* cesium hydroselenide [Cmc2$_1$, orthorhombic]: HSE energy of formation -0.8 eV per atom [lab value: CsSeH (Pm-3m): formation enthalpy -0.53 eV/atom (298 K)]
* tungsten beryllium silicide (W$_2$Be$_3$Si) [Cmcm, orthorhombic]: r²SCAN energy of formation -0.3 eV per atom
* molybdenum rhenium arsenide (MoRe$_2$As$_7$) [Cmce, orthorhombic]: r2SCAN+rVV10 energy of formation -0.2 eV per atom
* Ca2ZnGa [Fm-3m]: r²SCAN energy of formation -0.4 eV per atom
* platinum tin telluride (PtSn$_2$Te) [P$\bar{3}$m1, trigonal]: r2SCAN+rVV10 energy of formation -0.3 eV per atom
* molybdenum zinc gallium nitride (Mo$_6$Zn$_3$GaN$_2$) [R32, rhombohedral]: r²SCAN energy of formation -0.2 eV per atom
* Ti2GeN [P63/mmc]: r²SCAN energy of formation -1.3 eV per atom
* rubidium gallium oxide (RbGaO$_2$) [Pbca, orthorhombic]: r²SCAN energy of formation -2.0 eV per atom
* calcium copper oxide (CaCu$_3$O$_4$) [Pm$\bar{3}$n, cubic]: HSE energy of formation -1.3 eV per atom
* Ga7RhTi8O28 [P1]: r²SCAN energy of formation -2.6 eV per atom
* Al$_2$Be$_3$Si$_3$As$_8$ [P$\bar{4}$, tetragonal], spin-unpolarized: HSE energy of formation -0.4 eV per atom
* Nb2PS2 [P63/mmc]: r2SCAN+rVV10 energy of formation -1.2 eV per atom
* Re$_7$CN$_2$ [Amm2, orthorhombic]: r²SCAN energy of formation -0.1 eV per atom
* CdPt$_4$Pd$_9$Cr$_8$Mg$_2$ [P4/mmm, tetragonal]: r2SCANh energy of formation -0.4 eV per atom
* zirconium cobalt arsenide (Zr$_6$Co$_5$As$_7$) [P3m1, trigonal]: r²SCAN energy of formation -0.8 eV per atom
* TiInSc$_7$Mg$_2$Te$_{14}$Se$_2$ [R3m, rhombohedral]: r2SCAN+rVV10 energy of formation -1.3 eV per atom
* calcium titanium niobium nitride (CaTi$_2$Nb$_4$N$_{10}$) [P2$_1$/m, monoclinic]: r²SCAN energy of formation -1.3 eV per atom
* tetragonal Ta2ReSn [P4/nmm]: r²SCAN energy of formation -0.1 eV per atom
* AlCaSr$_2$O$_4$F [Ima2, orthorhombic]: HSEsol energy of formation -3.3 eV per atom
* Co-Au-Hg-Sn compound Co$_3$Au$_2$HgSn$_2$ [Fmmm, orthorhombic]: r²SCAN energy of formation 0.1 eV per atom
* MoO$_5$As [Pnma, orthorhombic]: r2SCAN+U energy of formation -1.7 eV per atom
* Sc2CoGe6 [Cmce]: r²SCAN energy of formation -0.4 eV per atom
* SnZn$_2$SiAs$_4$ [I$\bar{4}$, tetragonal]: r2SCANh energy of formation -0.3 eV per atom
* vanadium gallium carbide (V$_3$GaC$_2$) [P6$_3$/mmc, hexagonal]: r²SCAN energy of formation -0.6 eV per atom